Computed values

[r2SCAN] CaPtSc2O5 (calcium platinum scandium oxide) [#63]: mean atomic volume = 13 Å^3/atom
[r²SCAN+rVV10] NaTlTe2 (sodium thallium telluride) [#194]: crystallographic density Dx = 5.68 g/cc, E_coh per atom = 2.61 eV per atom, total density of states (TDOS) at EF = 0.062 per eV per atom